Crystal & Space group & System & Theory & Remark & Result & experiment \\
\hline
scheelite-type CaMoO4 & I41/a & - & GGA-PBE & - & lattice constant a 5.284 Å; unit-cell parameter c 11.57 Å; theoretical density 4.111 g/cm^3; mean nearest-neighbour distance 1.902 Å; separation of the closest pair of atoms 1.788 Å & a = 5.23, c = 11.44 Å, density 4.256 g/cm³ (scheelite, 298 K, X-ray diffraction) \\
ordered Sn$_{0.5}$Ge$_{0.5}$ & P6$_3$/mmc & - & GGA-PBE & - & cell volume per atom 25.1 Å³/atom & - \\
(110) CdSnS$_2$ surface & P4/mmm & film thickness 5.6 Å & PET-OMat-S (machine-learned potential) & - & γ$_{surf}$ 0.14 J m-2 & - \\
TiW$_2$ & P$\bar{3}$m1 & - & PW91 & - & electronic density of states near the Fermi level (within about 0.2 eV) 1.062 states/eV per atom; ⟨v$_F$⟩ 3.848 10⁵ m/s & - \\
LuRu2Si2 & I4/mmm & neutral Lu-on-Ru antisite, 25-atom cell, from the pure elements & GGA-PBEsol & doubtful: it includes the strain energy of another functional's geometry & E$_f$ 2.16 eV & - \\
rock-salt sodium chloride & Fm$\bar{3}$m & - & HSE06@PBE & - & calculated widest band gap in the vicinity of the Fermi level 6.514 eV; calculated HOMO-LUMO gap 6.514 eV & band gap 8.7 eV (single crystal, direct) \\
LaAg2 & Fd-3m & neutral Ag-on-La antisite, 24-atom cell, Ag-rich & GGA-PBE & doubtful: it includes the strain energy of another functional's geometry & E$_f$ -0.72 eV & - \\
Cd$_2$HgCl$_6$ & - & neutral Cd vacancy ($\mathrm{V_{Cd}}$) in a sheet, 27 atoms per supercell & GGA-PBEsol & - & conduction band minimum below the vacuum level 7.67 eV & - \\
(11$\bar{2}$0) CoAg surface & P$\bar{6}$m2 & film thickness 6.7 Å & GGA-PBEsol & - & mean nearest-neighbour distance 2.442 Å; distance between the top and bottom atomic planes of the slab 5.693 Å; separation of the closest pair of atoms 2.202 Å & - \\
(11$\bar{2}$0) ordered Si$_{0.5}$Ge$_{0.5}$ surface & R$\bar{3}$m & H-terminated 7.9 Å slab & HSE06@PBE & - & conduction band minimum below the vacuum level 3.12 eV & - \\
In$_2$Ga$_5$P$_7$ & Imm2 & neutral In vacancy ($\mathrm{V_{In}}$), 28-atom cell, μ$_i$ = μ$_i$(pure element) & r²SCAN & - & E$_f$ 4.37 eV & - \\
MgCdCl4 & C2/m & sheet, 1 layer & GLLB-SC & - & calculated lowest direct bandgap 6.814 eV & - \\
FeSb$_2$ (iron diantimonide) & Pnnm & (010) surface plane, film thickness 16.3 Å & GGA-PBE & - & vacuum work function 4.71 eV & - \\
ilmenite CdSnO3 & R-3 & - & r²SCAN & - & theoretical density 7.071 g/cm^3; mean nearest-neighbour distance 2.092 Å; lattice constant a 5.490 Å; unit-cell parameter c 15.07 Å; avg. distance from Cd to its 6 NNs 2.353 Å & a = 5.453, c = 14.96 Å (ilmenite, 298 K); CdSnO3 (perovskite type, Pnma): density 7.615 g/cm³ (X-ray cell volume) \\
TaPtSe$_4$ & P$\bar{3}$m1 & Cr substituting for Pt ($\mathrm{Cr_{Pt}}$), substituted fraction x = 1/4 & rev-vdW-DF2 & - & electronic density of states near the Fermi level (within about 0.4 eV) 0.458 states/eV per atom; spin polarisation in the vicinity of the Fermi level 12.80 %; net magnetic moment of the simulation cell (spin only) 2.554 Bohr magnetons; maximum site-projected spin moment 2.685 Bohr magnetons & - \\
V$_3$MoCo$_4$Si$_4$ & P$\bar{4}$3m & Ga substituting for Si ($\mathrm{Ga_{Si}}$) (site 2 of 2), Ga doping level: 25% & r²SCAN & - & electronic density of states near the Fermi level (within about 0.4 eV) 0.044 states/eV per atom & - \\
NbPt$_2$Si$_3$ & Pmc2$_1$ & neutral Si vacancy ($\mathrm{V_{Si}}$) (next to 2 Nb, 4 Pt and 2 Si), 24 atoms per supercell & LDA & - & electronic density of states near the Fermi level (within about 0.4 eV) 0.428 states/eV per atom & - \\
(11$\bar{2}$0) Al$_2$NP surface & P3m1 & film thickness 7.0 Å & GGA-PBE & - & conduction band minimum below the vacuum level 3.79 eV & - \\
AgSnSe$_2$ (silver tin diselenide) & R$\bar{3}$m & (11$\bar{2}$0) surface plane, film thickness 4.1 Å & GGA-PBE & - & mean nearest-neighbour distance 2.632 Å; distance between the top and bottom atomic planes of the slab 2.064 Å; separation of the closest pair of atoms 2.616 Å & - \\
(0001) MoRu$_3$ surface & P6$_3$/mmc & film thickness 4.3 Å & GGA-PBE & - & vacuum work function 4.81 eV & - \\
Ti3Hf2C2N3 & R3m & Zr substituting for Hf (site 1 of 2), 1 in 8 & GGA-PBEsol & - & lattice constant a 3.102 Å; unit-cell parameter c 37.74 Å; mean dopant-site bond length (CN = 6) 2.259 Å; ΔV$_{atom}$/V$_{atom}$ 0.188 % & - \\
Cd2STe & P3m1 & (11-20) surface, 6.5 Å film & PBE+D3(BJ) & - & conduction band minimum below the vacuum level 3.61 eV & - \\
(010) TaNb$_2$P$_3$ surface & Cc & film thickness 7.0 Å & GGA-PBEsol & - & vacuum work function 4.21 eV & - \\
PtSeTe & P3m1 & neutral Te vacancy ($\mathrm{V_{Te}}$), 27 atoms per supercell & GGA-PBE & - & electronic density of states near the Fermi level (within about 0.4 eV) 0.392 states/eV per atom & - \\